Calculated properties

compound; space group; case; method; remark; result
Y8CoIr2; C2/m, monoclinic; -; r2SCAN meta-GGA; -; "EFG V_zz (Ir) -12.9 ×10²¹ V/m²; Ir quadrupolar asymmetry parameter η_Q 0.41"
AgCuCdSnSe4; I-4; Al on Sn's site; HSE06 hybrid DFT; -; "(-/0) charge transition level above the VBM 0.03 eV; (-/0) charge transition level below the CBM 0.58 eV"
MnZr2TaO8; C2/m, monoclinic; -; r2SCAN+U; -; largest gap in the vibrational density of states (VDOS) 41 cm⁻¹
Cr3GeC2; P6_3/mmc, hexagonal; -; r2SCAN + SOC; -; "MAE/V -0.76 MJ/m³; MCA energy -0.10 meV per magnetic atom"
SnB4O7; Pmn21; interstitial B; HSE06 hybrid DFT; further charges may be stable; "(2+/3+) charge transition level above the VBM 2.91 eV; (2+/3+) charge transition level below the CBM 1.89 eV; (+/2+) charge transition level above the VBM 3.31 eV; (+/2+) charge transition level below the CBM 1.49 eV"
WCrNiIr; Pmmm, orthorhombic; -; r2SCAN meta-GGA; -; "EFG V_zz (Ir) -11.6 ×10²¹ V/m²; Ir quadrupolar asymmetry parameter η_Q 0.03"
Li (110) [Im-3m]/SiO2 (01-11) [P3_221] interface; -; -; r2SCAN+rVV10; -; potential step due to the interface dipole 0.16 eV
SrIrTeO6; P-31c, trigonal; -; r2SCAN meta-GGA; -; "absolute value of eQV_zz/h at the iridium nucleus 611 MHz; highest nuclear quadrupole resonance frequency of iridium 310 MHz"
B3 ZnO; -; electrons; PBEsol on HSE06 bands; -; "μ_drift (300 K) 390 cm² V⁻¹ s⁻¹; density-of-states-weighted mobility at room temperature 47 cm² V⁻¹ s⁻¹; D(300 K) 10 cm²/s; τ_m(300 K) 56 fs; relative contribution of the acoustic branches to electrical resistivity (nearest 5%) 25; PF_max (model, 300 K) 5.9 μW/(cm K²)"
monolayer PbI2 on TiC(100); -; -; r2SCAN+rVV10 with HSE06 band edges; this method failed a lab check: a barrier's change between two contacts, against spectra; n-type Schottky barrier height 0.203 eV
SrTiGe2O7; C2, monoclinic; -; r2SCAN meta-GGA; -; "rms displacement of Ge along the a axis at 298 K 0.064 angstrom; root mean square displacement (RMSD) of Ge along the crystallographic b axis at 298 K 0.068 angstrom; square root of the c-axis mean-square displacement (MSD) of Ge at 298 K 0.062 angstrom; rms displacement of O along the a axis at 298 K 0.092 angstrom; root mean square displacement (RMSD) of O along the crystallographic b axis at 298 K 0.087 angstrom; square root of the c-axis mean-square displacement (MSD) of O at 298 K 0.092 angstrom"
IrAl6Ge2; P-62m, hexagonal; 193Ir Mössbauer spectrum; r2SCAN meta-GGA; -; "Ir quadrupole splitting 2.32 mm/s; EFG V_zz (Ir) 15.0 ×10²¹ V/m²; Ir quadrupolar asymmetry parameter η_Q 0.00"
Bi3AsTe6; R3m, rhombohedral; electrons; r2SCAN + SOC; The undoped crystal's own electrons and holes change the coefficient by 10 μV/K or more up to 10¹⁹ per cm³ at 300 K, up to 10¹⁹ at 600 K and up to 10²⁰ at 900 K, and the second set's often at heavier doping and lower temperature too. Those values, of which some even have their sign reversed, hang on the gap, and on giving electrons and holes the same relaxation time. r2SCAN usually makes a gap too narrow. HSE06 gives these bands a gap of 0.07 eV; "maximum power factor divided by relaxation time at 600 K with a Seebeck coefficient magnitude of at least 100 μV/K 9.9 ×10¹⁰ W/(m K² s); maximum power factor divided by relaxation time at 900 K with a Seebeck coefficient magnitude of at least 100 μV/K 16 ×10¹⁰ W/(m K² s)"
Ba6NiPt; P-31c, trigonal; -; r2SCAN meta-GGA; -; "absolute value of eQV_zz/h at the nickel nucleus 0.619 MHz; highest nuclear quadrupole resonance frequency of nickel 0.310 MHz; EFG V_zz (Pt) -1.05 ×10²¹ V/m²; Pt quadrupolar asymmetry parameter η_Q 0.00"
Y3Sc2Ga3O12 garnet; -; T = 600 K; r2SCAN meta-GGA; -; tunnelling contribution as a percentage of thermal conductivity 33
Ir2ZnSn2; Immm, orthorhombic; -; r2SCAN meta-GGA; -; "EFG V_zz (Ir) -15.3 ×10²¹ V/m²; Ir quadrupolar asymmetry parameter η_Q 0.21; absolute value of eQV_zz/h at the iridium nucleus 302 MHz; highest nuclear quadrupole resonance frequency of iridium 152 MHz"